DFT results

| compound | case | theory | remark | result |
|---|---|---|---|---|
| a-SiO$_2$ (4.1 OH/nm²) | band of the bend of OH bonded to Si (the highest in wavenumber of 3 such; one mode per cell) at the reacting site before the step O-H* + O-Hf(OH)3* → (O)2Hf(OH)2* + H2O (earlier: HfCl4 binds at O-H and loses Cl as HCl, then H2O replaces the grafted group's Cl with OH, releasing HCl (three times)), 1.5 nm² cell | DFT-PBEsol | such values missed their lab check in r2SCAN+rVV10; one small patch, and a learned potential made the glass | ω$_{harm}$ 1139 1/cm |
| β-Si3N4(0001) with 6.0 NH2 and 6.0 NH per nm² | gain peak (mostly the bend of NH bonded to Hf and Si) in the infrared difference spectrum (after less before, reacting groups only, field normal to the surface, 20 cm-1 line width) of the step N-H* + N-HfCl3* → (N)2HfCl2* + HCl (earlier: HfCl4 binds at N-H and loses Cl as HCl), 1.5 nm² cell | r2SCAN+rVV10 | such values missed their lab check in r2SCAN+rVV10; the product may have lower forms | ω$_{harm}$ 1064 1/cm |
| bare (10$\bar{1}$0) facet of AlN | band of the antisymmetric N-C stretch of CH3 bonded to N (mixed with the rock of CH3 bonded to N; the 3rd highest in wavenumber of 3 such; 2 modes per cell) at the reacting site after the step Hf(NMe2)4 → Hf(NMe2)3* + NMe2*, 0.9 nm² cell | rev-vdW-DF2 | the product may have lower forms | mean harmonic wavenumber weighted by IR intensity 1022 1/cm |
| Ru(0001) + 1/4 ML O (hcp hollows, 2×2) | gain peak (mostly the symmetric C-H stretch of CH3 bonded to Pt) in the infrared difference spectrum (after less before, reacting groups only, field normal to the surface, 20 cm-1 line width) of the step Pt(MeCp)Me3 → Pt(MeCp)Me2* + Me*, 1.0 nm² cell | r2SCAN+rVV10 | such values missed their lab check in r2SCAN+rVV10; the product may have lower forms | ω$_{harm}$ 2998 1/cm |
| hydroxylated ($\bar{1}$11) surface of monoclinic HfO$_2$ with 2.3 terminal OH/nm² and 2.3 bridging OH/nm² | band of the antisymmetric Mo-O stretch of O bonded to Hf and Mo (one mode per cell) at the reacting site after the step O-MoO2Cl* + H2O → O-MoO2(OH)* + HCl (earlier: MoO2Cl2 binds at O-H and loses Cl as HCl), 1.3 nm² cell | r2SCAN+rVV10 | such values missed their lab check in r2SCAN+rVV10; the product may have lower forms | ω$_{harm}$ 796 1/cm; harmonic vibrational frequency upon H-to-D isotopic substitution 796 1/cm |
| dimerized Si(100) slab (2×1 reconstruction, one terminal H per dimer atom) | band of the antisymmetric N-C stretch of CH3 bonded to N (2 modes per cell) at the reacting site after the step Si-H* + HfCp(NMe2)3 → Si-Hf(C5H5)(NMe2)2* + HNMe2, 1.2 nm² cell | r2SCAN+rVV10 | the product may have lower forms | mean harmonic wavenumber weighted by IR intensity 1172 1/cm |
| beta-Ga$_2$O$_3$ | defect pair of sulfur substituting for oxygen and zinc substituting for gallium, charge +3, at a 6-fold site of Ga and a 4-fold site of O, C1 but nearly Cs symmetry, local vibrational mode: the highest of 2 | RPBE at r2SCAN's lattice | its lab check passed, but had no case like this | harmonic vibrational wavenumber 866 1/cm |
| GaSb-I | defect pair of a gallium antisite on the antimony site and the hydrogen interstitial, charge -1, Cs but nearly C3v symmetry, local vibrational mode: the highest of 5, an asymmetric Ga-H-Ga stretch | HSE06 at r2SCAN's lattice | rough, as the stretch pulls hard on its neighbours | harmonic vibrational frequency (64-site supercell, single k-point) 1922 1/cm |